r2SCAN predicts that orthorhombic HfTi3C2N2 (Pmmm) has a density of states within about 0.4 eV of the Fermi level of 0.289 states/eV per atom. r2SCAN gives neutral Ti on the Hf site in tetragonal HfTiNi2Cu2In2 (P-4m2) (32 atoms/cell) a density of states within about 0.4 eV of the Fermi level of 0.474 states/eV per atom. r2SCAN predicts that Cl substituting for B (9-fold site) in Ba2Pd5B4 (C2/m) (1 in 12) has a density of states within about 0.4 eV of the Fermi level of 0.262 states/eV per atom. HSE06 predicts that tetragonal Ti3RuCu2 (P4/mmm) has a density of states within about 0.4 eV of the Fermi level of 0.504 states/eV per atom, a spin polarisation near the Fermi level of -15.39 % and a largest spin moment on one atom of 1.017 μB. AM05 predicts that HfN (P-62m) has a density of states within about 0.4 eV of the Fermi level of 0.520 states/eV per atom. PBEsol gives neutral Hf on the Pt site in tetragonal Hf2PtAl2 (P4/mbm) (40 atoms/cell) a density of states within about 0.4 eV of the Fermi level of 0.520 states/eV per atom. HSE06 predicts that neutral U on the Pt site (next to 3 Al and 6 U) in hexagonal UPtAl (P-62m) (27 atoms/cell) has a density of states within about 0.4 eV of the Fermi level of 0.460 states/eV per atom, a spin polarisation near the Fermi level of -3.82 %, a net spin moment of the cell of 17.34 μB and a largest spin moment on one atom of 1.913 μB. r2SCAN predicts that Mg replacing Zn (next to 4 Au, 4 Ir and 6 Zn) in tetragonal Ir2AuZn3 (P4/mmm) (1/12 substitution) has a density of states within about 0.4 eV of the Fermi level of 0.307 states/eV per atom. HSE06 gives neutral Sn on the Fe site (next to 8 Fe and 3 Sn) in trigonal Fe5Sn (P-3m1) (36 atoms/cell) a density of states within about 0.4 eV of the Fermi level of 0.274 states/eV per atom, a spin polarisation near the Fermi level of -17.82 % and a largest spin moment on one atom of 3.009 μB. r2SCAN+SOC gives Pt replacing Pd (site 3 of 3) in monoclinic Pd5Sn (C2/m) (1/30 substitution) a density of states within about 0.4 eV of the Fermi level of 0.737 states/eV per atom. LDA predicts that Re replacing Mo in trigonal VMoC (P3m1) (25% Re-doped) has a density of states within about 0.4 eV of the Fermi level of 0.502 states/eV per atom. optB88-vdW predicts that a neutral H interstitial in tetragonal Ba2SnBi2 (P4/mbm) (30 atoms/cell) has a density of states within about 0.4 eV of the Fermi level of 0.469 states/eV per atom. r2SCAN gives hexagonal CaRh3Ge2 (P6/mmm) (remark: doubtful) a density of states within about 0.4 eV of the Fermi level of 0.406 states/eV per atom. r2SCAN gives Pb replacing In (site 2 of 2) in trigonal La9In3N2 (P-3m1) (1/6 substitution) a density of states within about 0.4 eV of the Fermi level of 0.835 states/eV per atom. optB86b-vdW gives neutral Co on the Ru site (site 2 of 2) in orthorhombic Ru3Rh2CoAl6 (Immm) (24 atoms/cell) a density of states within about 0.4 eV of the Fermi level of 0.391 states/eV per atom. PBEsol gives Co replacing Ru in cubic Mo3Ru (Pm-3n) (12.5% Co-doped) a density of states within about 0.4 eV of the Fermi level of 1.087 states/eV per atom, a spin polarisation near the Fermi level of -0.99 %, a net spin moment of the cell of 1.427 μB and a largest spin moment on one atom of 0.822 μB. r2SCAN+rVV10 predicts that a neutral Pd vacancy (site 5 of 7) in Pd14ZnAs (Amm2) (32-atom cell) has a density of states within about 0.4 eV of the Fermi level of 1.014 states/eV per atom. r2SCAN gives Ru replacing Fe (site 1 of 3) in rhombohedral FeGa (R-3m) (1/13 substitution) a density of states within about 0.4 eV of the Fermi level of 0.471 states/eV per atom, a spin polarisation near the Fermi level of -50.53 % and a largest spin moment on one atom of 2.837 μB. rev-vdW-DF2 predicts that rhombohedral Sr2PtPd3 (R-3m) has a density of states within about 0.4 eV of the Fermi level of 0.509 states/eV per atom. r2SCAN predicts that neutral Cu on the Pd site in tetragonal PdCuAl2 (P4/mmm) (32 atoms/cell) has a density of states within about 0.4 eV of the Fermi level of 0.198 states/eV per atom. WC predicts that rhombohedral Sc3InC (R-3m) (remark: doubtful: the average over energy may be far from the value at the Fermi level itself, and can even change the other way) has a density of states within about 0.4 eV of the Fermi level of 0.342 states/eV per atom. LDA gives Bi substituting for Ge (next to 5 Ge, 2 Ta and 3 W) in Ta2WGe6 (C222) (1 in 24) a density of states within about 0.4 eV of the Fermi level of 0.364 states/eV per atom. HISS gives tetragonal RuCo2AlC (P4/mmm) a density of states within about 0.4 eV of the Fermi level of 0.215 states/eV per atom, a spin polarisation near the Fermi level of 19.86 % and a largest spin moment on one atom of 1.587 μB. PBEsol gives Al replacing Sn in monoclinic In2SnBi2 (C2/m) (12.5% Al-doped) (remark: doubtful) a density of states within about 0.4 eV of the Fermi level of 0.402 states/eV per atom. HSE06+D3(BJ) predicts that YTa7Se4 (Amm2) (middle pair) has a density of states within about 0.4 eV of the Fermi level of 0.411 states/eV per atom. r2SCAN gives Ag replacing Mg (next to 3 Mg, 3 Pd and 1 Zn) in trigonal Mg6Pd2Zn (P-3m1) (1/24 substitution) a density of states within about 0.4 eV of the Fermi level of 0.280 states/eV per atom. r2SCAN gives trigonal YPt6B2 (P-31m) a density of states within about 0.4 eV of the Fermi level of 0.298 states/eV per atom. r2SCAN+SOC gives tetragonal Sc4Ru3Pd (P4/mmm) a density of states within about 0.4 eV of the Fermi level of 0.540 states/eV per atom. LDA gives a neutral missing Sc atom in tetragonal LaScZn2 (P4/mmm) (32 atoms/cell) a density of states within about 0.4 eV of the Fermi level of 0.947 states/eV per atom. HSE12s predicts that a neutral O interstitial in orthorhombic Pd8Ga2Ge (Immm) (33 atoms/cell) has a density of states within about 0.4 eV of the Fermi level of 0.265 states/eV per atom. PBEsol gives orthorhombic Sr4Ti4O11 (Pmm2) a density of states within about 0.4 eV of the Fermi level of 0.288 states/eV per atom, a spin polarisation near the Fermi level of 7.23 % and a largest spin moment on one atom of 0.170 μB. PBEsol predicts that a neutral Ti vacancy (next to 3 Mo, 8 Nb and 3 Ti) in Ti5Nb5Mo2 (C2/m) (36-atom cell) has a density of states within about 0.4 eV of the Fermi level of 1.368 states/eV per atom.